Li at the Zn position adjacent to Li at the Zn position (Li_Zn–Li_Zn) in zinc blende ZnSe (charge 0, Cs symmetry, atom: the defect's Li with the shorter distance to its nearest Se, with 4 Se as neighbours) was studied in r2SCAN meta-GGA, where its largest eigenvalue of the on-site force-constant matrix (all other atoms held fixed) equals 6.18 eV/Å², its on-site force constant along the intermediate principal axis (all other atoms fixed) equals 4.43 eV/Å² and its smallest eigenvalue of the on-site force-constant matrix with all other atoms held fixed equals 0.83 eV/Å².

Within r2SCAN meta-GGA, B on Al's site next to Si on Al's site in wurtzite AlN [P63mc] (charge +1, C1 symmetry, atom: the defect's Si, with 4 N as neighbours) is found to have a largest eigenvalue of the on-site force-constant matrix (all other atoms held fixed) of 36.8 eV/Å², an on-site force constant along the intermediate principal axis (all other atoms fixed) of 29.9 eV/Å² and a smallest eigenvalue of the on-site force-constant matrix with all other atoms held fixed of 28.9 eV/Å².

Within r2SCAN meta-GGA, Cl on S's site next to O on S's site in 2H-MoS2 [P63/mmc] (2H polytype, at the measured lattice, charge +1, C3v symmetry, atom: the defect's O, with 3 Mo as neighbours) is found to have a largest eigenvalue of the on-site force-constant matrix (all other atoms held fixed) of 14.4 eV/Å², an on-site force constant along the intermediate principal axis (all other atoms fixed) of 13.9 eV/Å² and a smallest eigenvalue of the on-site force-constant matrix with all other atoms held fixed of 13.7 eV/Å².

Within r2SCAN meta-GGA, an O interstitial adjacent to an O interstitial (Oᵢ–Oᵢ) in HZO (HfZrO₄) [Pc] (polar orthorhombic phase, Hf and Zr in alternate (001) planes, charge +2, at a 3-fold site of O, C1 symmetry, atom: the O with the shortest nearest-neighbour distance of the defect's 3, with 1 O, 2 Hf and 2 Zr as neighbours) (remark: the structure may be metastable in r2SCAN) is found to have a largest eigenvalue of the on-site force-constant matrix (all other atoms held fixed) of 32.4 eV/Å², an on-site force constant along the intermediate principal axis (all other atoms fixed) of 13.5 eV/Å² and a smallest eigenvalue of the on-site force-constant matrix with all other atoms held fixed of 5.26 eV/Å².

H at an interstitial site adjacent to a missing Ge atom (Hᵢ–V_Ge) in α-quartz germanium dioxide [P3₁21] (charge 0, C1 symmetry, atom: the defect's O, with 1 O and 1 Ge as neighbours) was studied in r2SCAN meta-GGA, where its largest eigenvalue of the on-site force-constant matrix (all other atoms held fixed) equals 27.7 eV/Å², its on-site force constant along the intermediate principal axis (all other atoms fixed) equals 17.3 eV/Å² and its smallest eigenvalue of the on-site force-constant matrix with all other atoms held fixed equals 1.83 eV/Å².

A substitutional Bi dopant adjacent to a substitutional Al dopant (Bi_Ge–Al_Ge) in α-germanium (at the measured lattice, charge 0, C3v symmetry, atom: the defect's Al, with 3 Ge and 1 Bi as neighbours) was studied in r2SCAN meta-GGA, where its largest eigenvalue of the on-site force-constant matrix (all other atoms held fixed) equals 12.5 eV/Å², its on-site force constant along the intermediate principal axis (all other atoms fixed) equals 12.5 eV/Å² and its smallest eigenvalue of the on-site force-constant matrix with all other atoms held fixed equals 8.59 eV/Å².

C on Al's site next to Ge on Al's site in alpha-Al2O3 [R-3c] (charge 0, C3 symmetry, atom: the defect's C, with 3 O and 1 Al as neighbours) was studied in r2SCAN meta-GGA, where its largest eigenvalue of the on-site force-constant matrix (all other atoms held fixed) equals 34.0 eV/Å², its on-site force constant along the intermediate principal axis (all other atoms fixed) equals 22.7 eV/Å² and its smallest eigenvalue of the on-site force-constant matrix with all other atoms held fixed equals 22.5 eV/Å².

P at the Si position adjacent to B at the C position (P_Si–B_C) in 3C-silicon carbide (3C polytype, charge 0, C3v symmetry, atom: the defect's B, with 1 P and 3 Si as neighbours) was studied in r2SCAN meta-GGA, where its largest eigenvalue of the on-site force-constant matrix (all other atoms held fixed) equals 27.0 eV/Å², its on-site force constant along the intermediate principal axis (all other atoms fixed) equals 25.2 eV/Å² and its smallest eigenvalue of the on-site force-constant matrix with all other atoms held fixed equals 25.1 eV/Å².

Within r2SCAN meta-GGA, Sr at the Zr position adjacent to Cl at the O position (Sr_Zr–Cl_O) in baddeleyite (zirconia) (charge +4, at a 3-fold site of O, C1 symmetry, atom: the defect's Cl, with 2 O, 3 Zr and 1 Sr as neighbours) is found to have a largest eigenvalue of the on-site force-constant matrix (all other atoms held fixed) of 29.8 eV/Å², an on-site force constant along the intermediate principal axis (all other atoms fixed) of 20.4 eV/Å² and a smallest eigenvalue of the on-site force-constant matrix with all other atoms held fixed of 17.5 eV/Å².

Within r2SCAN meta-GGA, S on As's site next to interstitial H in CuAu-I ordered InGaAs2 [P-4m2] (In and Ga in alternate (001) planes (the real alloy is mostly random), charge 0, Cs symmetry, atom: the defect's S, with 1 Ga and 2 In as neighbours) is found to have a largest eigenvalue of the on-site force-constant matrix (all other atoms held fixed) of 8.30 eV/Å², an on-site force constant along the intermediate principal axis (all other atoms fixed) of 8.06 eV/Å² and a smallest eigenvalue of the on-site force-constant matrix with all other atoms held fixed of 3.65 eV/Å².

Within r2SCAN meta-GGA, O at the P position adjacent to Be at the In position (O_P–Be_In) in ZB indium phosphide (charge +2, Cs symmetry, atom: the defect's O, with 1 Be and 1 P as neighbours) is found to have a largest eigenvalue of the on-site force-constant matrix (all other atoms held fixed) of 42.0 eV/Å², an on-site force constant along the intermediate principal axis (all other atoms fixed) of 7.80 eV/Å² and a smallest eigenvalue of the on-site force-constant matrix with all other atoms held fixed of 2.13 eV/Å².

Within r2SCAN meta-GGA, H at an interstitial site adjacent to H at an interstitial site (Hᵢ–Hᵢ) in cubic scandium oxide [Ia-3] (charge 0, C1 symmetry, atom: the other of the defect's two H, with 1 H and 3 Sc as neighbours) (remark: the structure may be metastable in r2SCAN) is found to have a largest eigenvalue of the on-site force-constant matrix (all other atoms held fixed) of 34.2 eV/Å², an on-site force constant along the intermediate principal axis (all other atoms fixed) of 3.76 eV/Å², a smallest eigenvalue of the on-site force-constant matrix with all other atoms held fixed of 1.82 eV/Å² and an EZP(H) − EZP(D) in the harmonic approximation of 73 meV.

Within r2SCAN meta-GGA, F at an interstitial site adjacent to Sn at the Ga position (Fᵢ–Sn_Ga) in hexagonal gallium nitride (charge +1, C1 symmetry, atom: the defect's F, with 2 Ga, 1 N and 1 Sn as neighbours) is found to have a largest eigenvalue of the on-site force-constant matrix (all other atoms held fixed) of 17.6 eV/Å², an on-site force constant along the intermediate principal axis (all other atoms fixed) of 10.0 eV/Å² and a smallest eigenvalue of the on-site force-constant matrix with all other atoms held fixed of 6.92 eV/Å².

Within r2SCAN meta-GGA, Li at an interstitial site adjacent to C at the As position (Liᵢ–C_As) in ZB gallium arsenide (charge 0, C3v symmetry, atom: the defect's Li, with 1 C, 3 As and 6 Ga as neighbours) is found to have a largest eigenvalue of the on-site force-constant matrix (all other atoms held fixed) of 3.85 eV/Å², an on-site force constant along the intermediate principal axis (all other atoms fixed) of 3.81 eV/Å² and a smallest eigenvalue of the on-site force-constant matrix with all other atoms held fixed of 3.21 eV/Å².

Within r2SCAN meta-GGA, N at the Se position adjacent to Cl at the Se position (N_Se–Cl_Se) in 2H-tungsten diselenide (2H polytype, at the measured lattice, charge 0, C3v symmetry, atom: the defect's N, with 3 W as neighbours) is found to have a largest eigenvalue of the on-site force-constant matrix (all other atoms held fixed) of 18.9 eV/Å², an on-site force constant along the intermediate principal axis (all other atoms fixed) of 18.6 eV/Å² and a smallest eigenvalue of the on-site force-constant matrix with all other atoms held fixed of 15.7 eV/Å².

Si on Y's site next to a vacancy of O in cubic Y2O3 [Ia-3] (charge +3, C1 symmetry, atom: the defect's Si, with 4 O as neighbours) was studied in r2SCAN meta-GGA, where its largest eigenvalue of the on-site force-constant matrix (all other atoms held fixed) equals 38.8 eV/Å², its on-site force constant along the intermediate principal axis (all other atoms fixed) equals 37.4 eV/Å² and its smallest eigenvalue of the on-site force-constant matrix with all other atoms held fixed equals 31.5 eV/Å².

Within r2SCAN meta-GGA, F at the O position adjacent to Be at the Ga position (F_O–Be_Ga) in monoclinic gallium oxide (charge 0, at a 4-fold site of Ga and a 3-fold site of O, Cs symmetry, atom: the defect's F, with 2 Ga and 1 Be as neighbours) is found to have a largest eigenvalue of the on-site force-constant matrix (all other atoms held fixed) of 7.90 eV/Å², an on-site force constant along the intermediate principal axis (all other atoms fixed) of 7.20 eV/Å² and a smallest eigenvalue of the on-site force-constant matrix with all other atoms held fixed of 3.80 eV/Å².

N at the O position adjacent to La at the Hf position (N_O–La_Hf) in hafnium oxide (HfO₂) [Pca2₁] (charge +2, at a 3-fold site of O, C1 symmetry, atom: the defect's N, with 2 O, 2 Hf and 1 La as neighbours) was studied in r2SCAN meta-GGA, where its largest eigenvalue of the on-site force-constant matrix (all other atoms held fixed) equals 29.9 eV/Å², its on-site force constant along the intermediate principal axis (all other atoms fixed) equals 21.5 eV/Å² and its smallest eigenvalue of the on-site force-constant matrix with all other atoms held fixed equals 11.2 eV/Å².

C at the As position adjacent to C at the As position (C_As–C_As) in cubic boron arsenide (charge 0, Cs symmetry, atom: the defect's C with the longer distance to its nearest B, with 3 B as neighbours) was studied in r2SCAN meta-GGA (remark: the structure may be metastable in r2SCAN; a nearby empty level may soften the modes too much; further local modes may be missing), where its largest eigenvalue of the on-site force-constant matrix (all other atoms held fixed) equals 23.8 eV/Å², its on-site force constant along the intermediate principal axis (all other atoms fixed) equals 23.2 eV/Å² and its smallest eigenvalue of the on-site force-constant matrix with all other atoms held fixed equals 12.8 eV/Å².

Ca on La's site next to Si on Al's site in rhombohedral LaAlO3 [R-3c] (charge 0, C1 symmetry, atom: the defect's Si, with 6 O as neighbours) was studied in r2SCAN meta-GGA, where its largest eigenvalue of the on-site force-constant matrix (all other atoms held fixed) equals 24.7 eV/Å², its on-site force constant along the intermediate principal axis (all other atoms fixed) equals 24.4 eV/Å² and its smallest eigenvalue of the on-site force-constant matrix with all other atoms held fixed equals 23.2 eV/Å².

B at the Be position (B_Be) in wurtzite beryllium oxide [P6₃mc] (charge +1, C3v symmetry, atom: the defect's B, with 4 O as neighbours) was studied in r2SCAN meta-GGA, where its largest eigenvalue of the on-site force-constant matrix (all other atoms held fixed) equals 28.4 eV/Å², its on-site force constant along the intermediate principal axis (all other atoms fixed) equals 28.4 eV/Å² and its smallest eigenvalue of the on-site force-constant matrix with all other atoms held fixed equals 27.3 eV/Å².

H at an interstitial site adjacent to Be at the Ga position (Hᵢ–Be_Ga) in zinc blende gallium antimonide (charge 0, C3v symmetry, atom: the defect's H, with 1 Be and 1 Sb as neighbours) was studied in r2SCAN meta-GGA (remark: nearly free or unstable along this axis, and far from harmonic), where its on-site force constant along the intermediate principal axis (all other atoms fixed) equals 0.22 eV/Å² and its smallest eigenvalue of the on-site force-constant matrix with all other atoms held fixed equals 0.21 eV/Å².